DFT results

compound & system & theory & remark & result \\
\hline
amorphous multicomponent oxide with In, Ga and Zn cations in a mole ratio of 3:2:1 & Zn atom (bonded to 3 O; to 4 O without the defect; 2.86 Å from the defect) at an O vacancy (charge +2; the missing O was bonded to 1 In, 2 Ga and 1 Zn; nearest metals In at 2.3 Å, Ga at 2.3 Å, Ga at 2.4 Å, Zn at 2.9 Å and Ga at 3.0 Å) & HSE06 on r2SCAN geometries & such values missed their lab check; a learned potential made the glass & ⁶⁷Zn quadrupole coupling constant (C_Q) 44.9 MHz \\
amorphous In-Ga-Zn oxide (In:Ga:Zn = 1:3:2) & Zn atom (with a share of the trapped electrons; neighbours O at 1.99, 2.03 and 2.18 Å; nearest metal In at 2.72 Å; 1.41 Å from the defect) at an O vacancy (charge 0; the missing O was bonded to 2 In and 2 Zn; nearest metals Zn at 1.4 Å, In at 1.8 Å, Zn at 2.3 Å, In at 3.1 Å and Zn at 3.2 Å) & HSE06 on r2SCAN geometries & such values missed their lab check; a learned potential made the glass; the sign means little, as η is near 1 & ⁶⁷Zn quadrupole coupling constant (C_Q) -15.5 MHz; asymmetry η_Q of the quadrupole coupling tensor 0.95 \\
amorphous In-Zn-O with In:Zn = 1:1 & Zn atom (bonded to 4 O; 3.87 Å from the defect) at an O vacancy holding two H (charge +2; as one H on metal and a hydroxyl; the missing O was bonded to 3 In; nearest metals In at 1.9 Å, In at 2.3 Å, In at 2.7 Å, Zn at 3.3 Å and Zn at 3.4 Å) & LAK on r2SCAN geometries & such values missed their lab check; a learned potential made the glass; includes a lasting rearrangement of the glass & ⁶⁷Zn quadrupole coupling constant (C_Q) 16.8 MHz \\
amorphous Ga-Zn-O with Ga:Zn = 1:2 & Zn atom (bonded to 4 O; 3.44 Å from the defect) at an O vacancy with one H 3.9 Å away (charge -1; as H on metal; the missing O was bonded to 1 Ga and 3 Zn; the metals nearest to the vacant site are Zn at 1.5 Å, Zn at 1.6 Å, Zn at 1.8 Å, Zn at 2.0 Å and Zn at 3.3 Å) & LAK on r2SCAN geometries & such values missed their lab check; a learned potential made the glass; metals trap two of the electrons, and in HSE06 such forms are almost never as stable as charge +1; the sign means little, as η is near 1 & ⁶⁷Zn quadrupole coupling constant (C_Q) 9.9 MHz \\
amorphous multicomponent oxide with In, Ga and Zn cations in a mole ratio of 2:1:3 & Zn atom (with a share of the trapped electrons; neighbours O at 2.00, 2.02 and 2.09 Å; nearest metal In at 2.70 Å; 4.98 Å from the defect) at interstitial H (charge -1; as a hydroxyl; nearest metals Zn at 2.5 Å, Zn at 2.5 Å, In at 2.7 Å, Ga at 2.7 Å and Zn at 3.2 Å) & HSE06 on r2SCAN geometries & such values missed their lab check; a learned potential made the glass; it may ionize in a larger cell; metals trap two of the electrons, and in HSE06 such forms are almost never as stable as charge +1 & ⁶⁷Zn quadrupole coupling constant (C_Q) 9.9 MHz; asymmetry η_Q of the quadrupole coupling tensor 0.70 \\
amorphous In-Zn-O with In:Zn = 1:5 & Zn atom (bonded to 4 O; to 5 O without the defect; 2.29 Å from the defect) at interstitial H (charge -1; as a hydroxyl; nearest metals Zn at 2.3 Å, Zn at 2.3 Å, Zn at 2.5 Å, Zn at 2.5 Å and In at 2.6 Å) & r²SCAN & such values missed their lab check; a learned potential made the glass; it may ionize in a larger cell; metals trap two of the electrons, and in HSE06 such forms are almost never as stable as charge +1; the sign means little, as η is near 1 & ⁶⁷Zn quadrupole coupling constant (C_Q) -21.1 MHz; asymmetry η_Q of the quadrupole coupling tensor 0.90 \\
amorphous Ga-Zn-O with Ga:Zn = 2:1 & Zn atom (bonded to 4 O; 3.49 Å from the defect) at an O vacancy holding two H (charge 0; as two H on metals; the missing O was bonded to 3 Ga; nearest metals Ga at 1.8 Å, Ga at 2.1 Å, Ga at 2.2 Å, Zn at 3.4 Å and Ga at 3.5 Å) & HSE06 on r2SCAN geometries & such values missed their lab check; a learned potential made the glass & ⁶⁷Zn quadrupole coupling constant (C_Q) -16.1 MHz \\
amorphous Ga-Zn-O with Ga:Zn = 1:5 & Zn atom (bonded to 4 O; 3.46 Å from the defect) at an O vacancy (charge 0; the missing O was bonded to 4 Zn; nearest metals Zn at 1.3 Å, Zn at 1.7 Å, Zn at 1.8 Å, Zn at 2.9 Å and Zn at 3.5 Å) & HSE06 on r2SCAN geometries & such values missed their lab check; a learned potential made the glass & ⁶⁷Zn quadrupole coupling constant (C_Q) 12.9 MHz \\
amorphous In-Zn-O with In:Zn = 5:1 & Zn atom (bonded to 4 O; 3.58 Å from the defect) at interstitial H (charge -1; as H on metal; nearest metals In at 1.9 Å, In at 2.0 Å, Zn at 2.7 Å, In at 3.2 Å and In at 3.4 Å) & LAK on r2SCAN geometries & such values missed their lab check; a learned potential made the glass; usually not the lowest form at this charge & ⁶⁷Zn quadrupole coupling constant (C_Q) 30.3 MHz \\
amorphous In-Zn-O with In:Zn = 1:3 & Zn atom (bonded to 4 O; 3.77 Å from the defect) at interstitial H (charge -1; as a hydroxyl; nearest metals Zn at 2.3 Å, Zn at 2.5 Å, Zn at 2.7 Å, In at 2.7 Å and In at 2.7 Å) & LAK on r2SCAN geometries & such values missed their lab check; a learned potential made the glass; it may ionize in a larger cell; metals trap two of the electrons, and in HSE06 such forms are almost never as stable as charge +1 & ⁶⁷Zn quadrupole coupling constant (C_Q) 16.1 MHz \\
amorphous In-Ga-Zn oxide (In:Ga:Zn = 1:3:6) & Zn atom (bonded to 4 O; 2.62 Å from the defect) at an O vacancy holding one H (charge +1; as H on metal; the missing O was bonded to 1 Ga and 3 Zn; nearest metals Zn at 1.8 Å, Zn at 1.8 Å, Zn at 2.7 Å, Zn at 2.9 Å and Ga at 2.9 Å) & HSE06 on r2SCAN geometries & such values missed their lab check; a learned potential made the glass; includes a lasting rearrangement of the glass & ⁶⁷Zn quadrupole coupling constant (C_Q) 28.3 MHz \\
amorphous multicomponent oxide with In, Ga and Zn cations in a mole ratio of 5:1:6 & Zn atom (bonded to 4 O; 2.53 Å from the defect) at interstitial H (charge -1; as H on metal; nearest metals Zn at 1.7 Å, Zn at 1.9 Å, In at 2.3 Å, Zn at 2.5 Å and Zn at 3.1 Å) & r²SCAN & such values missed their lab check; a learned potential made the glass; usually not the lowest form at this charge; includes a lasting rearrangement of the glass & ⁶⁷Zn quadrupole coupling constant (C_Q) -16.5 MHz; asymmetry η_Q of the quadrupole coupling tensor 0.42 \\
amorphous multicomponent oxide with In, Ga and Zn cations in a mole ratio of 2:1:2 & Zn atom (bonded to 5 O; 3.88 Å from the defect) at an O vacancy with one H 2.9 Å away (charge -1; as H on metal; the missing O was bonded to 2 Ga and 1 Zn; the metals nearest to the vacant site are In at 2.1 Å, In at 2.1 Å, Zn at 2.2 Å, Zn at 3.3 Å and Ga at 3.4 Å) & r²SCAN & such values missed their lab check; a learned potential made the glass; it may ionize in a larger cell; metals trap two of the electrons, and in HSE06 such forms are almost never as stable as charge +1; includes a lasting rearrangement of the glass & ⁶⁷Zn quadrupole coupling constant (C_Q) -18.2 MHz; asymmetry η_Q of the quadrupole coupling tensor 0.09 \\
amorphous In-Zn-O with In:Zn = 1:2 & Zn atom (bonded to 4 O; 3.56 Å from the defect) at an O vacancy (charge +2; the missing O was bonded to 1 In and 3 Zn; nearest metals Zn at 1.9 Å, Zn at 2.3 Å, In at 2.3 Å, Zn at 2.6 Å and Zn at 2.9 Å) & r²SCAN & such values missed their lab check; a learned potential made the glass & ⁶⁷Zn quadrupole coupling constant (C_Q) 19.6 MHz; asymmetry η_Q of the quadrupole coupling tensor 0.42 \\
amorphous multicomponent oxide with In, Ga and Zn cations in a mole ratio of 3:1:2 & Zn atom (bonded to 4 O; 3.64 Å from the defect) at an O vacancy (charge +2; the missing O was bonded to 2 In, 1 Ga and 1 Zn; nearest metals In at 2.0 Å, Ga at 2.1 Å, In at 2.6 Å, Zn at 2.8 Å and Zn at 3.2 Å) & LAK on r2SCAN geometries & such values missed their lab check; a learned potential made the glass; includes a lasting rearrangement of the glass; the sign means little, as η is near 1 & ⁶⁷Zn quadrupole coupling constant (C_Q) 27.4 MHz \\
amorphous In-Ga-Zn oxide (In:Ga:Zn = 2:3:1) & Zn atom (bonded to 4 O; 3.56 Å from the defect) at interstitial H (charge +1; as a hydroxyl; nearest metals Ga at 2.4 Å, In at 2.5 Å, Ga at 2.5 Å, Ga at 2.8 Å and Ga at 3.0 Å) & HSE06 on r2SCAN geometries & such values missed their lab check; a learned potential made the glass; includes a lasting rearrangement of the glass & ⁶⁷Zn quadrupole coupling constant (C_Q) 11.6 MHz \\
amorphous Ga-Zn-O with Ga:Zn = 1:1 & Zn atom (bonded to 4 O at 1.93 to 2.09 Å), defect-free, quenched sample 7 & r²SCAN & such values missed their lab check; a learned potential made the glass & ⁶⁷Zn quadrupole coupling constant (C_Q) -15.2 MHz; asymmetry η_Q of the quadrupole coupling tensor 0.74 \\
amorphous multicomponent oxide with In, Ga and Zn cations in a mole ratio of 1:1:2 & Zn atom (with a share of the trapped electrons; neighbours O at 2.03 and 2.06 Å; H at 1.72 Å; nearest metal Zn at 2.42 Å; 1.52 Å from the defect) at an O vacancy with one H 2.4 Å away (charge -1; as H on metal; the missing O was bonded to 1 In, 1 Ga and 2 Zn; the metals nearest to the vacant site are Zn at 1.5 Å, Zn at 1.6 Å, In at 2.0 Å, Ga at 3.0 Å and Ga at 3.6 Å) & HSE06 on r2SCAN geometries & such values missed their lab check; a learned potential made the glass; it may ionize in a larger cell; metals trap two of the electrons, and in HSE06 such forms are almost never as stable as charge +1; includes a lasting rearrangement of the glass & ⁶⁷Zn quadrupole coupling constant (C_Q) -13.2 MHz; asymmetry η_Q of the quadrupole coupling tensor 0.47 \\
amorphous Ga-Zn oxide (Ga:Zn = 5:1) & Zn atom (bonded to 5 O at 1.95 to 2.27 Å), defect-free, quenched sample 6 & HSE06 on r2SCAN geometries & such values missed their lab check; a learned potential made the glass & ⁶⁷Zn quadrupole coupling constant (C_Q) 31.7 MHz \\
amorphous In-Zn-O with In:Zn = 2:1 & Zn atom (neighbours O at 2.11, 2.11, 2.16 and 2.37 Å; H at 1.59 Å; nearest metal Zn at 2.75 Å; 1.59 Å from the defect) at interstitial H (charge -1; as H on metal; nearest metals Zn at 1.6 Å, Zn at 2.2 Å, Zn at 2.7 Å, In at 2.8 Å and Zn at 3.0 Å) & LAK on r2SCAN geometries & such values missed their lab check; a learned potential made the glass; usually not the lowest form at this charge; includes a lasting rearrangement of the glass & ⁶⁷Zn quadrupole coupling constant (C_Q) -21.7 MHz; asymmetry η_Q of the quadrupole coupling tensor 0.74 \\
InGaZnO4 (amorphous, low density, 5.53 g/cm³) & Zn atom (bonded to 4 O; 3.74 Å from the defect) at an O vacancy with one H 2.6 Å away (charge -1; as H on metal; the missing O was bonded to 2 In and 1 Zn; the metals nearest to the vacant site are In at 1.5 Å, In at 1.9 Å, Zn at 3.3 Å, Zn at 3.4 Å and Zn at 3.5 Å) & LAK on r2SCAN geometries & such values missed their lab check; a learned potential made the glass; the structure isn't a minimum in HSE06; metals trap two of the electrons, and in HSE06 such forms are almost never as stable as charge +1; the sign means little, as η is near 1 & ⁶⁷Zn quadrupole coupling constant (C_Q) -17.9 MHz \\
amorphous multicomponent oxide with In, Ga and Zn cations in a mole ratio of 5:1:3 & Zn atom (neighbours O at 1.90, 1.91, 2.02 and 2.04 Å; nearest metal Zn at 2.86 Å; 2.56 Å from the defect) at interstitial H (charge +1; as a hydroxyl; nearest metals Zn at 2.3 Å, Zn at 2.4 Å, Zn at 2.6 Å, In at 2.8 Å and Zn at 3.0 Å) & LAK on r2SCAN geometries & such values missed their lab check; a learned potential made the glass & ⁶⁷Zn quadrupole coupling constant (C_Q) -21.1 MHz; asymmetry η_Q of the quadrupole coupling tensor 0.61 \\